Calculated properties

compound; system; theory; remark; result
N(CH3)2 on the Al-terminated (110) surface of γ-TiAl bearing 8.8 C atoms per nm²; periodic surface cell of 1.37 square nanometres; rev-vdW-DF2; "the surface itself rearranges; the layer rearranges into a lower form than its reference; an adsorbed state may be short-lived; may include a further rebuilding of the surface; the layer is metastable"; "work function change on adsorption -0.58 eV; highest harmonic wavenumber of the adsorbate 2998 cm-1"
SiH3(NiPr2) on an otherwise clean Al(111) surface; molecular adsorbate, areal density 0.91 nm⁻²; r2SCAN+rVV10; -; work function change on adsorption -0.73 eV
(CH3)3CN on Si-terminated tetragonal MoSi2(112) with 7.3 preadsorbed N atoms per nm²; periodic surface cell of 1.24 square nanometres; rev-vdW-DF2; "the surface itself rearranges; an adsorbed state may be short-lived; the layer has a lower arrangement that the search missed; may include a further rebuilding of the surface"; work function change on adsorption -0.72 eV
SiH2CH3 adsorbed on Si-terminated TaSi2(10-12) precovered with 6.5 I per nm²; 1.53 nm² cell; rev-vdW-DF2; "an adsorbed state may be short-lived; the search may have missed a lower arrangement of the layer"; "work function change on adsorption -0.16 eV; highest harmonic wavenumber of the adsorbate 3049 cm-1"
Ti(CH3CH(CH3)O)4 adsorbed on Si-terminated C54-TiSi2(111); -; rev-vdW-DF2; -; work function change on adsorption (one adsorbate per 1.82 nm²) -1.04 eV